DFT results

Task: estimate the DFT (r2SCAN) result for Ac3Al4LaO12 (#166).
Answer: shortest Al–O bond length 1.92 angstrom, shortest La–O bond length 2.69 angstrom and shortest Ac–O bond length 2.71 angstrom

Q: What does DFT (r2SCAN) give for Zr3PS3 (I4132)?
A: The computed band-gap energy is 0.12 eV.

Task: estimate the DFT (r2SCAN) result for PdSrZn (#194).
Answer: reflectance at 450 nm 52 %, reflectance at 550 nm 59 %, reflectance at 633 nm 55 % and reflectance at 650 nm 54 %

Task: estimate the DFT (r2SCAN) result for AuBaGa2Si (#44).
Answer: ρλ along the worst axis 27.2 ×10⁻¹⁶ Ω m²